Computed values

Q: What does LAK on r2SCAN geometries give for an O atom (bonded to 1 In, 1 Ga and 1 Zn; 3.65 Å from the defect) at interstitial H (charge +1; as a hydroxyl; nearest metals In at 2.6 Å, In at 2.7 Å, In at 2.7 Å, Zn at 2.7 Å and Zn at 3.6 Å) in a-InGaZnO4 at a low density of 5.24 g/cm³ (remark: such values missed their lab check; a learned potential made the glass)?
A: The quadrupole coupling C_Q of ¹⁷O is 4.55 MHz.

Task: estimate the LAK on r2SCAN geometries result for an O atom (bonded to 1 Ga and 3 Zn; 3.02 Å from the defect) at an O vacancy holding one H (charge -1; as H on metal; the missing O was bonded to 1 In and 2 Zn; nearest metals Zn at 1.8 Å, In at 2.1 Å, Zn at 2.8 Å, Zn at 2.8 Å and Zn at 3.0 Å) in amorphous InGaZnO_x (In/Ga/Zn molar ratio 1/3/6) (remark: such values missed their lab check; a learned potential made the glass; it may ionize in a larger cell; metals trap two of the electrons, and in HSE06 such forms are almost never as stable as charge +1).
Answer: quadrupole coupling C_Q of ¹⁷O 0.78 MHz